Simulation summary

Compound	System	Method	new Si-N bond length in the product [angstrom]	new H-N bond length in the product [angstrom]
β-Si3N4(0001) with 6.0 NH2 and 6.0 NH per nm²	reaction N-SiH3* + N2H4 → N-SiH2(NHNH2)* + H2 (co-reactant's ligand exchange; following N-H* + SiH3(NiPr2) → N-SiH3* + HNiPr2; the grafted Si is bonded to one NH of the surface), 1.50 nm² cell	r²SCAN+rVV10	1.74	1.01